Task: estimate the HSE06 result for the point defect Mg_Ti in cubic perovskite TiSrO₃.
Answer: distance between Mg and its nearest neighbor O in the 0 charge state 1.93 Å, off-center distance of the Mg dopant, charge state 0 0.21 Å, distance between Mg and its nearest neighbor O in the -2 charge state 2.03 Å and off-center distance of the Mg dopant, charge state -2 0.00 Å

Q: What does DD-RSH-CAM give for the point defect Mg_Te in α-TeO₂ in P4₁2₁2?
A: The distance between Mg and its nearest neighbor O in the 0 charge state is 1.93 Å, the off-center distance of the Mg dopant, charge state 0 is 0.29 Å, the distance between Mg and its nearest neighbor O in the -2 charge state is 1.91 Å and the off-center distance of the Mg dopant, charge state -2 is 0.24 Å.

Task: estimate the HSE06 result for the point defect Mgᵢ in hafnon (HfSiO₄) (remark: this charge state isn't settled).
Answer: distance between Mg and its nearest neighbor O in the -2 charge state 1.97 Å

Task: estimate the DD-RSH-CAM result for the point defect Mgᵢ in low quartz (SiO₂).
Answer: distance between Mg and its nearest neighbor O in the +2 charge state 1.97 Å and distance between Mg and its nearest neighbor O in the 0 charge state 1.80 Å

Q: What does DD-RSH-CAM give for the point defect Mgᵢ in cubic Sc₂O₃?
A: The distance between Mg and its nearest neighbor O in the +2 charge state is 2.05 Å, the distance between Mg and its nearest neighbor O in the +1 charge state is 2.04 Å and the distance between Mg and its nearest neighbor O in the 0 charge state is 2.03 Å.

Task: estimate the HSE06 result for interstitial Mg in alpha-SnO in P4/nmm.
Answer: distance between Mg and its nearest neighbor O in the +2 charge state 1.97 Å, distance between Mg and its nearest neighbor O in the +1 charge state 1.99 Å and distance between Mg and its nearest neighbor O in the 0 charge state 2.00 Å

Task: estimate the r2SCAN result for the point defect Mg_Zr in orthorhombic ordered Hf₀.₅Zr₀.₅O₂ in Cmmm (remark: this charge state isn't settled).
Answer: distance between Mg and its nearest neighbor O in the +1 charge state 1.93 Å, off-center distance of the Mg dopant, charge state +1 0.34 Å, distance between Mg and its nearest neighbor O in the -1 charge state 2.10 Å and off-center distance of the Mg dopant, charge state -1 0.06 Å

Q: What does HSE06 give for the point defect Mg_Sn in rutile SnO₂ in P4₂/mnm (remark: this charge state isn't settled)?
A: The distance between Mg and its nearest neighbor O in the -1 charge state is 2.02 Å, the off-center distance of the Mg dopant, charge state -1 is 0.12 Å, the distance between Mg and its nearest neighbor O in the -2 charge state is 2.08 Å and the off-center distance of the Mg dopant, charge state -2 is 0.00 Å.

Task: estimate the DD-RSH-CAM result for the point defect Mgᵢ in beta-Ga₂O₃.
Answer: distance between Mg and its nearest neighbor O in the +2 charge state 1.90 Å

Task: estimate the DD-RSH-CAM result for the point defect Mg_Hf in o-HfO₂ in Pca2₁.
Answer: distance between Mg and its nearest neighbor O in the -2 charge state 2.05 Å and off-center distance of the Mg dopant, charge state -2 0.12 Å

Q: What does DD-RSH-CAM give for the point defect Mg_In in rhombohedral zinc indium gallium oxide ZnInGaO₄ in R3m?
A: The distance between Mg and its nearest neighbor O in the +1 charge state is 2.01 Å, the off-center distance of the Mg dopant, charge state +1 is 0.23 Å, the distance between Mg and its nearest neighbor O in the 0 charge state is 1.99 Å, the off-center distance of the Mg dopant, charge state 0 is 0.28 Å, the distance between Mg and its nearest neighbor O in the -1 charge state is 2.17 Å and the off-center distance of the Mg dopant, charge state -1 is 0.00 Å.

Task: estimate the DD-RSH-CAM result for the point defect Mg_Ta in ferroelectric TaLiO₃ (remark: this charge state isn't settled).
Answer: distance between Mg and its nearest neighbor O in the -3 charge state 2.05 Å and off-center distance of the Mg dopant, charge state -3 0.10 Å